{"formula": "hexagonal Co (cobalt)", "sg": "#194", "case": "Os on Co's site at the basal ⟨a⟩ edge dislocation, Burgers vector b = 1/3⟨11-20⟩, dislocation line ∥ ⟨1-100⟩, glide plane (0001), defect spacing along the line 8.7 Å", "xc": "RPBE", "distance from Os to its nearest atom (at the core) [Å]": 2.53, "Löwdin charge of Os (at the core) [e]": -0.20, "Hirshfeld moment of Os (at the core) [μB]": 0.22, "distance of its best site from the core's centre [Å]": 5.4, "excess Voronoi volume of its best site in the clean core [%]": 4.3}